Mo substituting for V in Hf2VTiSi4 (Pm) (1 in 4) was studied in DFT (r2SCAN), where its electronic density of states near the Fermi level (within about 0.4 eV) equals 0.438 states/eV per atom. Within DFT-PBEsol, silicon-site aluminum (Al_Si) (site 2 of 4) in Ni3IrSi4 (Pm) (6.25% Al) is found to have an electronic density of states near the Fermi level (within about 0.4 eV) of 0.281 states/eV per atom.